{"formula": "Sr6Ca2N4Se", "sg": "R3m", "case": "biaxially strained by +0.8% in the (0001) plane", "xc": "r2SCAN+D4", "strain energy per atom [meV atom⁻¹]": 0.822, "mean in-plane stress (negative in compression) [GPa]": 0.610}
{"formula": "ordered Ga0.25Al0.75As0.75Sb0.25", "sg": "P3m1", "case": "biaxially strained by +1.2% in the (0001) plane", "xc": "PBEsol", "strain energy per atom [meV atom⁻¹]": 3.094, "mean in-plane stress (negative in compression) [GPa]": 1.668}
{"formula": "ordered LiTa0.5Nb0.5O3", "sg": "Amm2", "case": "biaxially strained by -0.5% in the (001) plane", "xc": "r2SCAN", "strain energy per atom [meV atom⁻¹]": 0.322, "mean in-plane stress (negative in compression) [GPa]": -0.740}
{"formula": "ordered HgSi0.25Ge0.75Te", "sg": "P3m1", "case": "(0001)-plane biaxial strain: -2.25%, cell clamped out of plane", "xc": "LDA", "remark": "doubtful", "strain energy per atom [meV atom⁻¹]": 8.810}
{"formula": "BaHgAsH", "sg": "P4/nmm", "case": "biaxially strained by -1.5% in the (001) plane", "xc": "PET-MAD-S 1.6 (machine-learned potential)", "strain energy per atom [meV atom⁻¹]": 1.328, "mean in-plane stress (negative in compression) [GPa]": -0.652}
{"formula": "Nb3Rh", "sg": "Pm-3n", "case": "biaxially strained by +1.5% in the (001) plane", "xc": "PET-MAD-S 1.6 (machine-learned potential)", "strain energy per atom [meV atom⁻¹]": 8.740, "mean in-plane stress (negative in compression) [GPa]": 5.270}
{"formula": "Cd2Zn4SeS5", "sg": "P1", "case": "ε_[001] = +2%, uniaxial", "xc": "PBEsol", "strain energy per atom [meV atom⁻¹]": 2.016, "uniaxial stress σ (positive in tension) [GPa]": 1.530}
{"formula": "ScGaAlN3", "sg": "Imm2", "case": "-0.75% uniaxial strain along [010]", "xc": "SCAN+rVV10", "strain energy per atom [meV atom⁻¹]": 0.572, "uniaxial stress σ (positive in tension) [GPa]": -2.504}
{"formula": "Rb2KTlI4", "sg": "P2/m", "case": "ε_[100] = +1.2%, uniaxial", "xc": "r2SCAN", "strain energy per atom [meV atom⁻¹]": 0.224, "uniaxial stress σ (positive in tension) [GPa]": 0.128}
{"formula": "ordered Zn0.5Hg0.5Se", "sg": "Cm", "case": "[001] axis strained by +2%, remaining dimensions unchanged", "xc": "PBEsol", "strain energy per atom [meV atom⁻¹]": 2.618, "uniaxial stress σ (positive in tension) [GPa]": 1.640}
{"formula": "MgAl2O4 spinel", "sg": "Fd-3m", "case": "-3% uniaxial strain along [111]", "xc": "r2SCAN", "strain energy per atom [meV atom⁻¹]": 10.32, "uniaxial stress σ (positive in tension) [GPa]": -11.37}
{"formula": "BaNiO3", "sg": "P6_3mc", "case": "[11-20] axis strained by +3%, remaining dimensions unchanged", "xc": "PBEsol", "strain energy per atom [meV atom⁻¹]": 5.318, "uniaxial stress σ (positive in tension) [GPa]": 4.181}
{"formula": "Cu", "sg": "Fm-3m", "case": "ε_[110] = -1%, uniaxial", "xc": "PET-OMat-S (machine-learned potential)", "strain energy per atom [meV atom⁻¹]": 0.535, "uniaxial stress σ (positive in tension) [GPa]": -1.500}
{"formula": "chalcopyrite CuGaSe2", "case": "biaxially strained by +0.75% in the (110) plane", "xc": "PET-OMat-S+D3(BJ) (machine-learned potential)", "strain energy per atom [meV atom⁻¹]": 0.956, "mean in-plane stress (negative in compression) [GPa]": 0.919}
{"formula": "1T-SnS2", "case": "ε_[11-20] = +1.6%, uniaxial", "xc": "PET-OMat-S+D3(BJ) (machine-learned potential)", "strain energy per atom [meV atom⁻¹]": 1.965, "uniaxial stress σ (positive in tension) [GPa]": 1.659}
{"formula": "LaNiSb2", "sg": "P4/nmm", "case": "biaxially strained by +0.5% in the (110) plane", "xc": "SevenNet-0 (machine-learned potential)", "strain energy per atom [meV atom⁻¹]": 0.381, "mean in-plane stress (negative in compression) [GPa]": 0.497}
{"formula": "PbSnSSe", "sg": "P2/m", "case": "+1.6% biaxial strain in the (010) plane, other dimensions held", "xc": "HSEsol+SOC", "strain energy per atom [meV atom⁻¹]": 7.476, "mean in-plane stress (negative in compression) [GPa]": 2.090}
{"formula": "AuSiAs", "sg": "R3m", "case": "[11-20] axis strained by +3%, remaining dimensions unchanged", "xc": "PET-OMAD-S (machine-learned potential)", "strain energy per atom [meV atom⁻¹]": 5.334, "uniaxial stress σ (positive in tension) [GPa]": 2.454}
{"formula": "WMo3Se4Te4", "sg": "P3m1", "case": "+3.38% shear strain between [1-100] and [11-20]", "xc": "SevenNet-l3i5+D3(BJ) (machine-learned potential)", "strain energy per atom [meV atom⁻¹]": 2.233, "shear stress τ [GPa]": 0.957}
{"formula": "TiAl2", "sg": "Cmmm", "case": "-1% biaxial strain in the (100) plane", "xc": "PET-MAD-S 1.6 (machine-learned potential)", "strain energy per atom [meV atom⁻¹]": 2.103, "mean in-plane stress (negative in compression) [GPa]": -2.133}
{"formula": "Sn2S3Se", "sg": "P-1", "case": "+0.8% biaxial strain in the (100) plane", "xc": "r2SCAN+D3(BJ)", "strain energy per atom [meV atom⁻¹]": 1.444, "mean in-plane stress (negative in compression) [GPa]": 1.175}
{"formula": "ordered MgSe0.25Te0.75", "sg": "I-42m", "case": "biaxially strained by -0.8% in the (001) plane", "xc": "LDA", "strain energy per atom [meV atom⁻¹]": 0.527, "mean in-plane stress (negative in compression) [GPa]": -0.300}
{"formula": "Cs2SeI4", "sg": "I4/mmm", "case": "(001)-plane biaxial strain: +2.4%, cell clamped out of plane", "xc": "PBEsol", "strain energy per atom [meV atom⁻¹]": 2.700, "mean in-plane stress (negative in compression) [GPa]": 0.348}
{"formula": "ordered Mg0.25Cd0.25Zn0.5Te0.25Se0.75", "sg": "Cm", "case": "+1.5% [010]/[001] shear strain", "xc": "r2SCAN", "strain energy per atom [meV atom⁻¹]": 0.416, "shear stress τ [GPa]": 0.335}